- diffusion of the Al vacancy along the coincidence interface of Al-terminated θ-CuAl2(001) with Ta-terminated WC-type TaN(0001), 3:15 coincidence cell, rotation angle 15°, TaN strained by 0.1% and -3.7%: r2SCAN meta-GGA (remark: this method missed its lab check; an idealized interface) E_segr vs the same defect in bulk CuAl2 (<0 = bound) -0.96 eV